{"formula": "AgPd2Zn", "sg": "Fm-3m, No. 225", "case": "on the lattice of MgPd2Zn", "xc": "hybrid DFT (HSE06)", "theoretical VBM–CBM gap [eV]": 0.00}
{"formula": "beta-bismuth trioxide", "xc": "HSEsol", "theoretical VBM–CBM gap [eV]": 2.74, "experimental value": "band gap = 2.58 eV (β, tetragonal)"}
{"formula": "CH4N2Te", "sg": "P21/c, No. 14", "xc": "HSE06+D3", "theoretical VBM–CBM gap [eV]": 4.14}
{"formula": "Li2UO3", "sg": "C2/m, No. 12", "xc": "PBEsol+U+SOC", "theoretical VBM–CBM gap [eV]": 2.02}
{"formula": "ordered Al0.5In0.5N", "sg": "P3m1, No. 156", "xc": "HSE06@PBE", "theoretical VBM–CBM gap [eV]": 2.05, "experimental value": "Al0.5In0.5N (alloy, wurtzite, P63mc): optical gap = 2.56 eV (film, sputtered on sapphire, degenerate n-type 10^20-10^21 cm-3, Burstein-Moss shifted)"}
{"formula": "ZrRhGa", "sg": "P-6m2, No. 187", "xc": "WC", "theoretical VBM–CBM gap [eV]": 0.00}
{"formula": "CrSbO4", "sg": "Cmmm", "xc": "hybrid DFT (HSE06)", "theoretical VBM–CBM gap [eV]": 2.50}
{"formula": "Hg2C", "sg": "Fm-3m, No. 225", "xc": "hybrid DFT (HSE06)", "theoretical VBM–CBM gap [eV]": 0.00}
{"formula": "MoNi5Si6", "sg": "P4mm", "xc": "hybrid DFT (HSE06)", "theoretical VBM–CBM gap [eV]": 0.00}
{"formula": "Cs3TaSe4", "sg": "I-42m", "xc": "DFT (PBEsol)", "theoretical VBM–CBM gap [eV]": 2.23}
{"formula": "WAlO4", "sg": "C2/m, No. 12", "case": "+1% biaxial strain in the (100) plane", "xc": "DD-r2SCANH", "theoretical VBM–CBM gap [eV]": 2.70}
{"formula": "SbB2NAs2", "sg": "Imm2, No. 44", "case": "at 3 GPa", "xc": "r2SCAN+D3(BJ)", "theoretical VBM–CBM gap [eV]": 0.00}
{"formula": "Cr3WTi2C6", "sg": "C2/m, No. 12", "case": "-4.5% uniaxial strain along [010], other dimensions held", "xc": "DFT (PBEsol)", "theoretical VBM–CBM gap [eV]": 0.00}
{"formula": "HfZr2Ru4Ge2Si2", "sg": "Immm, No. 71", "xc": "hybrid DFT (HSE06)", "theoretical VBM–CBM gap [eV]": 0.00}
{"formula": "ordered Pb3Mo0.5W1.5O9", "sg": "R3, No. 146", "case": "on the lattice of Ba6MoW3O18", "xc": "DFT (PBEsol)", "theoretical VBM–CBM gap [eV]": 2.38}
{"formula": "SnTeS4", "sg": "P-1", "case": "-0.5% biaxial strain in the (100) plane", "xc": "rev-vdW-DF2", "theoretical VBM–CBM gap [eV]": 0.73}
{"formula": "Ti2Co8Zn3InGa2", "sg": "I4/mmm, No. 139", "case": "on the lattice of Ti2Rh8Zn3InGa2", "xc": "DFT (r2SCAN)", "theoretical VBM–CBM gap [eV]": 0.00}
{"formula": "MgMnTeO6", "sg": "P312, No. 149", "case": "at 2 GPa", "xc": "DD-r2SCANH", "remark": "not the ground state", "theoretical VBM–CBM gap [eV]": 4.33}
{"formula": "Ta2Ru5Co", "sg": "P4/mmm, No. 123", "case": "+3% biaxial strain in the (100) plane", "xc": "DFT-LDA", "theoretical VBM–CBM gap [eV]": 0.00}
{"formula": "ordered Hf0.8Zr0.2Fe", "sg": "P4/mmm, No. 123", "xc": "hybrid DFT (HSE06)", "theoretical VBM–CBM gap [eV]": 0.00}
{"formula": "Mn2N", "sg": "P42/mnm", "xc": "PBEsol+SOC", "theoretical VBM–CBM gap [eV]": 0.00}
{"formula": "ordered Mg0.5Hg0.25Zn0.25Se0.75S0.25", "sg": "Cm, No. 8", "xc": "DFT (PBEsol)", "theoretical VBM–CBM gap [eV]": 1.20}
{"formula": "Co2NiAl", "sg": "P4/mmm, No. 123", "xc": "hybrid DFT (HSE06)", "remark": "doubtful: it relaxed to a cell whose proportions differ from the given one's by over 8%", "theoretical VBM–CBM gap [eV]": 0.00}
{"formula": "AgCd2InS4", "sg": "Cm, No. 8", "xc": "HSE12", "theoretical VBM–CBM gap [eV]": 1.61}